Computed values

| Crystal | Symmetry | System | Theory | Remark | Result |
|---|---|---|---|---|---|
| HfZrGe2O8 | C2/m | +1% uniaxial strain along [010] | AM05 | - | harmonic mean of the directional hole effective masses 1.726 m_e |
| AlAs2In2P | Cm, #8 | pressurized to 4 GPa | PBE | - | harmonic mean of the directional hole effective masses 0.141 m_e |
| matlockite-type BiClO | - | - | r2SCAN+rVV10 | - | harmonic mean of the directional hole effective masses 1.046 m_e |
| RuO4 | C2/c | +1.5% biaxial strain in the (100) plane | LDA | doubtful | harmonic mean of the directional hole effective masses 1.949 m_e |
| BiO6Pb2Ta | C2/m, #12 | - | PBE | - | harmonic mean of the directional hole effective masses 0.480 m_e |
| Sc3InAlN5 | Imm2 | - | PBE | - | harmonic mean of the directional hole effective masses 0.461 m_e |
| NiPS3 | C2/m, #12 | - | LDA | doubtful: the gap is so narrow that the bands may be inverted | harmonic mean of the directional hole effective masses 0.671 m_e |
| O6Sr2TiZr | P4/mmm, #123 | - | PBE | doubtful | harmonic mean of the directional hole effective masses 1.323 m_e |
| O4SiTe | Cmmm, #65 | - | PBEsol | doubtful: the gap is so narrow that the bands may be inverted | harmonic mean of the directional hole effective masses 0.500 m_e |
| O6Pb2SnZr | P4mm, #99 | uniaxial ε_[001] = -3.6%, ε⊥ = 0 | PBEsol | - | harmonic mean of the directional hole effective masses 0.623 m_e; elastic strain energy 15.76 meV atom⁻¹; uniaxial tensile stress (negative in compression) -10.40 GPa |
| Al2CaHfO6 | P4/mmm, #123 | - | LAK | - | harmonic mean of the directional hole effective masses 0.849 m_e |
| Zn4SSeTe2 | P-42m | - | PBEsol | - | harmonic mean of the directional hole effective masses 0.207 m_e |
| HfO4Zr | Pc, #7 | pressurized to 16 GPa | r²SCAN | doubtful | harmonic mean of the directional hole effective masses 1.384 m_e |
| CsLaO2 | P63/mmc, #194 | - | PBEsol | - | harmonic mean of the directional hole effective masses 1.512 m_e |
| Ca2HfO6Zr | R3m, #160 | - | WC | - | harmonic mean of the directional hole effective masses 1.513 m_e |
| InCu7O4 | C2/m | - | PBE | - | harmonic mean of the directional hole effective masses 1.324 m_e |
| P2Se5 | Fdd2, #43 | (100) biaxial strain, ε = -2.4% | PBEsol | - | harmonic mean of the directional hole effective masses 0.743 m_e; elastic strain energy 3.064 meV atom⁻¹; mean in-plane stress σ∥ (positive = tensile) -0.610 GPa |
| O3SiZn | C2/m, #12 | +3% [010] uniaxial strain | LAK | doubtful | harmonic mean of the directional hole effective masses 1.838 m_e |
| Al2HfO6Sn | P4/mmm, #123 | - | PBE | doubtful | harmonic mean of the directional hole effective masses 0.393 m_e |
| GeLa2O7Si | Cm, #8 | - | r2SCAN+D3(BJ)-ATM | doubtful | harmonic mean of the directional hole effective masses 1.651 m_e |
| Ge2N4Zr | R3m, #160 | - | WC | doubtful | harmonic mean of the directional hole effective masses 0.997 m_e |
| MgN4Si2Zn | Pc, #7 | - | r2SCAN+rVV10 | - | harmonic mean of the directional hole effective masses 1.127 m_e |
| Ag3AsS3 | R3c, #161 | +3% [0001] uniaxial strain | PBEsol | - | harmonic mean of the directional hole effective masses 0.486 m_e; elastic strain energy 0.532 meV atom⁻¹; uniaxial tensile stress (negative in compression) 0.277 GPa |
| ClNaO3 | P21/m, #11 | - | TPSS | doubtful | harmonic mean of the directional hole effective masses 2.963 m_e |